DFT results

Within r²SCAN, tricalcium dinitride (Ca3N2) (P-3m1, no. 164) is found to have a formation energy per atom of -0.87 eV/atom. In the lab, Ca3N2 (Ia-3) shows a formation enthalpy of -435 kJ/mol (298 K). Within r²SCAN, NiTlS (C2/m, no. 12) is found to have a formation energy per atom of -0.34 eV/atom. LaO2 (P42/mnm, no. 136) was studied in GGA-PBEsol (remark: doubtful: a missing or small moment may come from starting with too little spin, or none), where its formation energy per atom equals -2.59 eV/atom. In2AlF6 (C2/m, no. 12) was studied in mBEEF (remark: doubtful: it includes the strain energy of another functional's geometry), where its formation energy per atom equals -2.89 eV/atom. Ti5Ni3 (P4/mmm, no. 123) was studied in r²SCAN, where its formation energy per atom equals -0.30 eV/atom. Cu3Co4Si (I4/mmm) was studied in GGA-PBEsol, where its formation energy per atom equals -0.01 eV/atom. SrLaRu2Ge2 (P4mm, no. 99) was studied in PET-OMAD-S (machine-learned potential), where its formation energy per atom equals -0.61 eV/atom. Within GGA-PBEsol, Ga5N3As2 (C2, no. 5) is found to have a formation energy per atom of -0.27 eV/atom.